{"formula": "SnTl4Se3S", "sg": "Cc", "xc": "r²SCAN+rVV10", "computed band gap [eV]": 1.44}
{"formula": "V2FeO6", "sg": "P42/mnm", "xc": "DFT (r2SCAN)", "D_calc [g/cm³]": 4.78, "energy above the lowest-energy combination of other phases [meV per atom]": 59, "cohesive energy of the solid [eV/atom]": 5.71}